a tetragonal TiCrN(100) slab (space group P4/nmm, no. 129) (5.9 Å thick) was studied in r²SCAN (remark: doubtful: it includes the strain energy of another functional's geometry), where its surface formation energy equals 2.90 J/m2.
Within LDA, an orthorhombic Cu2InSn(100) slab (space group Pmmn, no. 59) (8.1 Å thick) (remark: doubtful: it includes the strain energy of another functional's geometry) is found to have a surface formation energy of 1.12 J/m2.